Simulation summary

| formula | space group | case | method | remark | result |
|---|---|---|---|---|---|
| InMe3 adsorbed on dried amorphous SiO2, with strained, exposed Si and 1.4 free OH per nm² | - | undissociated, 0.69 molecules/nm² | RPBE-D3//r2SCAN+rVV10 | the same calculation in r2SCAN+rVV10 missed its lab check; one small patch, and a learned potential made the glass; the surface is metastable, as it has a lower form; at best metastable, as a reacted form is lower in r2SCAN+rVV10 | adsorption energy (negative if bound) -0.74 eV |
| 4H-SiC | - | C-site S paired with an interstitial H atom, 4H polytype, charge +1, Cs symmetry, local vibrational mode: the highest of 3, mainly a stretch of Si-H | r2SCAN | - | isotope shift of the harmonic wavenumber (D in place of the defect's H) -618.7 cm-1; harmonic H/D wavenumber ratio (D in place of the defect's H) 1.398 |
| amorphous InGaZnO4 with a low mass density of 5.53 g cm⁻³ | - | In atom (neighbours O at 2.13, 2.14, 2.18, 2.23, 2.24 and 2.26 Å; nearest metal Ga at 3.04 Å; 4.94 Å from the defect) at an O vacancy (charge +1; the missing O was bonded to 2 In and 1 Ga; nearest metals Ga at 1.8 Å, In at 2.4 Å, In at 3.0 Å, Zn at 3.1 Å and In at 3.4 Å) | LAK on r2SCAN geometries | a learned potential made the glass; it may ionize in a larger cell; this form is never the stable one in HSE06 | net s spin on the atom (in its PAW sphere) 0.004 electrons; net p spin on the atom (in its PAW sphere) 0.002 electrons; net d spin on the atom (in its PAW sphere) 0.001 electrons |
| Mo(110) with 5.4 Cl per nm² on its terrace | - | etch step *MoOCl + *Cl → MoOCl2(g) (the Mo is an adatom, and takes Cl from the terrace), 1.12 nm² cell | r2SCAN+rVV10 | - | zero-point correction to the activation barrier -0.02 eV |
| gas-phase dissociative ionization e⁻ + WO2(OMe) → WO(OMe) + O⁺ + 2 e⁻ | - | - | CCSD(T)//ωB97X-D3(BJ) | not checked against measurements; a large triples correction | thermochemical threshold energy at 0 K 20.73 eV |
| In-Ga-Zn oxide (amorphous, 3:1:2 metal atomic ratio) | - | O atom (bonded to 4 In; 3.20 Å from the defect) at an O vacancy holding one H (charge +1; as H on metal; the missing O was bonded to 3 In and 1 Zn; nearest metals Zn at 1.7 Å, In at 2.2 Å, In at 2.5 Å, In at 2.6 Å and In at 3.4 Å) | r2SCAN | such values missed their lab check; a learned potential made the glass; includes a lasting rearrangement of the glass | quadrupole coupling C_Q of ¹⁷O 1.74 MHz; field-gradient asymmetry η 0.89 |
| WF6 on 1L h-BN, free-standing | - | undissociated, 0.74 molecules/nm² | ωB97M-V//r2SCAN+rVV10 | not checked against measurements | adsorption energy (negative if bound) -0.28 eV |
| tetragonal (P4mm) PbZr0.5Ti0.5O3(001) sandwiched between short-circuited Ag(001) electrodes | - | 17 cation planes thick, ending in (Zr,Ti)O2, ordered alloy, fcc Ag strained to fit the film, abrupt single-domain model, at the interface that the polarization points toward | r2SCAN+rVV10 | not checked against measurements | distance from the film's outermost cations to the electrode's first plane 2.43 Å; buckling of the electrode's first plane 0.00 Å; Bader charge of the nearer half of the electrode -1.49 e/nm²; mean Bader charge of the film's outermost O -1.26 e; greatest height of the film's O beyond its outermost cations -0.34 Å |
| single O2 molecule on freestanding graphene with a pore formed by removing one six-carbon ring and substituting N for the 6 edge atoms | - | - | transition-state theory on rev-vdW-DF2 on r2SCAN+rVV10 geometries | not checked against measurements; rough, by a factor of ten or more; no tunnelling | log10 of the rate of crossing the barrier through the sheet in s⁻¹ (per opening, from the gas at 1 bar, 25 °C) 2.0; log10 of the rate of crossing the barrier through the sheet in s⁻¹ (per opening, from the gas at 1 bar, 400 °C) 3.9 |
| Si2 W1 | I4/mmm | (110) stacking fault, fault vector 1/4[1-11], 2% in-plane biaxial tensile strain | r2SCAN | this method missed its lab check | fault energy 417 mJ/m² |
| Lu2 Pb1 Pd2 | P4/mbm | DFT-r2SCAN optimised crystal structure | PBEsol + Boltzmann transport with a constant mean free path | not checked against measurements | transverse orbital magnetoresistance Δρ/ρ (averaged over three axes, with field times mean free path at 100 T nm) 1.6 %; transverse orbital magnetoresistance Δρ/ρ (averaged over three axes, with field times mean free path at 1000 T nm) 38 %; longitudinal orbital magnetoresistance Δρ/ρ (averaged over three axes, with field times mean free path at 100 T nm) 0.63 %; longitudinal orbital magnetoresistance Δρ/ρ (averaged over three axes, with field times mean free path at 1000 T nm) 9.8 % |
| initially bare wurtzite-structure ZnO(10-10) in which each of 1.5 O per nm² has been replaced by 2 Cl | - | reaction O(surface) + 2 HCl(g) → 2 Cl(surface) + H2O(g), 1.34 nm² surface cell | r2SCAN+rVV10 | not checked against measurements | mean reaction energy (from zero up to this coverage) -2.50 eV; mean reaction energy (from 0.7 per nm² up to this coverage) -2.48 eV |
| hexagonal La2O3 | P-3m1 | O-site F paired with La-site Si, lowest-energy configuration for each charge state | HSE06 | not checked against measurements | lowest principal value of the elastic dipole (positive if it expands the crystal) (charge +2, Fermi level at the valence band top) -10.1 eV; middle principal value of the elastic dipole (positive if it expands the crystal) (charge +2, Fermi level at the valence band top) -7.0 eV; highest principal value of the elastic dipole (positive if it expands the crystal) (charge +2, Fermi level at the valence band top) 6.1 eV |
| amorphous In-Ga-Zn oxide (In:Ga:Zn = 4:1:1) | - | Zn atom (bonded to 4 O; to 5 O without the defect; 2.38 Å from the defect) at interstitial H (charge -1; as a hydroxyl; nearest metals In at 2.3 Å, Zn at 2.4 Å, In at 2.6 Å, In at 2.7 Å and In at 3.4 Å) | HSE06 on r2SCAN geometries | such values missed their lab check; a learned potential made the glass; it may ionize in a larger cell; metals trap two of the electrons, and in HSE06 such forms are almost never as stable as charge +1; includes a lasting rearrangement of the glass | quadrupole coupling C_Q of ⁶⁷Zn 29.9 MHz |
| Σ5 [001] (430)/(100) asymmetrical tilt grain boundary in face-centered cubic silver | - | - | PBEsol | not checked against measurements; the cut leaves faces that lie above the crystal's plain ones | work of separation 1.79 J/m² |
| clean TiN (100) facet | - | HfCl4 adsorbed on a full inhibitor layer of butanal (bound by butanal → C4H7O* + ½ H2; 5.6 per nm²), less one molecule per cell,, A = 1.78 nm², P = 10 Pa | transition-state theory on r2SCAN+rVV10 | not checked against measurements; it binds more strongly between the inhibitors; with estimated vibrations | log10 of the equilibrium fractional coverage by the intact molecule, ignoring reactions (250 °C) -9.2 |
| freestanding HfO2 membrane with (-101) faces and 8 cation layers, derived from the monoclinic P21/c polymorph | - | bare 2×1 slab | one-shot HSE06 on r2SCAN+rVV10 orbitals and geometries | not checked against measurements; the k-mesh can miss a band edge | ionisation energy (mean of both faces) 7.65 eV; electron affinity (mean of both faces) 1.90 eV; calculated band gap (counting any surface states) 5.74 eV |
| NiSi | Pnma | Ga migration by the vacancy mechanism, on Si's site, paired with a vacancy of Si, axes b < a < c | RPBE on r2SCAN geometries | the same calculation in r2SCAN missed its lab check; an upper bound | activation energy of diffusion at a fixed vacancy concentration 1.41 eV |
| the gas-phase dissociative ionization e⁻ + GaMe2(iPr) → GaMe(iPr) + CH3⁺ + 2 e⁻ | - | - | ωB97M-V//ωB97X-D3(BJ) | not checked against measurements | thermochemical threshold energy at 0 K 12.95 eV |
| Al-segregated Cu(111)/Ti(0001) coincidence interface | - | 0.66 nm² of interface per solute atom, supercell with 4:3 surface cells, rotation angle 30°, in-plane strains in Ti of -0.6% and -0.6% | r2SCAN | this method missed its lab check; an idealized interface, with no sites tried inside the Ti; the conductor would break within itself first | Rice-Wang change in the work of separation per solute atom (negative if embrittling) (solute on the Ti fracture surface) 0.77 eV; change in the work of separation per area (solute on the Ti fracture surface) 0.19 J/m² |
| N occupying the oxygen site in amorphous 1:3:2 In-Ga-Zn oxide | - | O site, first coordination shell in the undefected structure: 2 Ga (1.86, 1.89 Å) + 1 In (2.19 Å) | DD-PBE0 | a learned potential made the glass; not checked against measurements, and a related check on crystals missed; one site in one model | reaction energy of filling the O vacancy (negative if favourable) (from ½N2, charge 0 when empty and -1 when filled, Fermi level at the conduction band minimum) -1.15 eV; reaction energy of filling the O vacancy (negative if favourable) (from ½N2, charge +2 when empty and -1 when filled, Fermi level at the conduction band minimum) -3.06 eV |
| Ir | Fm-3m | - | RPBE on rescaled r2SCAN geometries | not checked against measurements | bulk ballistic conductance per area at 300 K (along [110]) 1.99 ×10¹⁵ S/m² |
| atomic I adsorbed on Mo/Si-terminated tetragonal MoSi2(110) | - | - | detailed balance with unit sticking on RPBE//rev-vdW-DF2 | the same calculation in rev-vdW-DF2 missed its lab check on binding energies | log10 of the desorption rate constant in s⁻¹ (200 °C) -10.6; log10 of the desorption rate constant in s⁻¹ (300 °C) -6.3; log10 of the desorption rate constant in s⁻¹ (400 °C) -3.3 |
| As in place of one Nb atom in the top plane of the Nb(110) surface | - | - | BEEF-vdW on rescaled rev-vdW-DF2 geometries | the same calculation in rev-vdW-DF2 missed its lab check on pure metals | substitution energy (As taken from gaseous AsH3 minus 3/2 H2, Nb returned to solid Nb) -2.57 eV; segregation energy (from the like site 4.6 Å deep, negative if this site is favored) -0.90 eV |
| isolated neutral Sc–W atom pair | - | classical trajectories on the repulsive branch of the lowest potential curve found, W impinging on stationary Sc, laboratory impact energy | scalar-relativistic r2SCAN | not checked against measurements | nuclear stopping cross section (at 509 eV) 650 eV Å²; nuclear stopping cross section (at 1527 eV) 1260 eV Å²; nuclear stopping cross section (at 5089 eV) 2360 eV Å²; nuclear stopping cross section (at 15268 eV) 3760 eV Å² |
| CH3O on the Si/Ti-terminated C54 TiSi2(131) surface (a < b < c setting) | - | - | optB88-vdW//rev-vdW-DF2 | the same calculation in rev-vdW-DF2 missed its lab check | formation energy (against CH4(g), H2O(g) and H2(g)) -0.78 eV |
| Si vacancy on Si-terminated fluorite NiSi2(111) | - | without reconstruction, thermodynamically most stable termination | RPBE | the same calculation in r2SCAN missed its lab check on pure metals' adatoms; this ideal face wouldn't be stable in equilibrium | migration barrier 1.03 eV |
| Br⁻ + RhBr3⁺ ion-pair channel of gas-phase RhBr4 under electron impact | - | - | ωB97M-V//ωB97X-D3(BJ) | not checked against measurements; a ground state's spin is unsure | thermochemical threshold energy at 0 K 7.88 eV |
| V_O + H near the interface of a-Al2O3 on a-In3GaZn2O8 | - | within non-crystalline Al2O3, 0.4 Å from interface no. 2 | HISS | one site in one model; a nearby site is lower; a lower state of another sort isn't counted; includes a wider rearrangement of the stack; a lower structure may be missing; the passivant doesn't stay bonded at the defect; its depth differs with its charge; not checked against measurements | binding energy (positive if bound) relative to a free H atom (Fermi level at the VBM of amorphous In3GaZn2O8) 5.02 eV; binding energy (positive if bound) relative to a free H atom (Fermi level at mid-gap of amorphous In3GaZn2O8) 3.43 eV |
| bare (0001) face of ruthenium | - | reaction Ru(EtCp)2 → C14H17Ru* + H* (by C-H scission; Ru(EtCp)2 = bis(ethylcyclopentadienyl)ruthenium) at a full inhibitor layer of (dimethylamino)trimethylsilane (bound by SiMe3(NMe2) → SiC5H14N* + ½ H2; 1.9 per nm²), 1.57 nm² supercell | rev-vdW-DF2//r2SCAN+rVV10 | not checked against measurements; the inhibitors move aside, over an unknown barrier | reaction energy (from the separated reactants to the adsorbed products) -0.14 eV |
| the reaction N2* → 2 N* on Al/Sc-terminated Al3Sc(111) | - | - | harmonic transition-state theory on optB88-vdW//rev-vdW-DF2 | the same calculation in rev-vdW-DF2 missed its lab check on barriers | log10 of the forward rate constant in s⁻¹ (200 °C) 10.9; log10 of the forward rate constant in s⁻¹ (300 °C) 11.3; log10 of the forward rate constant in s⁻¹ (400 °C) 11.7; log10 of the backward rate constant in s⁻¹ (300 °C, per site at unit coverages) -3.0; log10 of the reaction probability per collision from the gas (300 °C) 0.0 |
| ruthenium cluster (n = 6) on a bare theta-phase TaN(0001) substrate with an tantalum-terminated surface | - | most stable cluster geometry obtained, surface reaction not included | RPBE | the same calculation in r2SCAN+rVV10 missed its lab check | binding energy per atom against isolated adatoms (positive if bound) -0.34 eV; energy per atom relative to the bulk metal -0.21 eV; binding energy per atom against free atoms (positive if bound) 6.19 eV; energy to split into adsorbed clusters of 3 and 3 atoms -0.17 eV |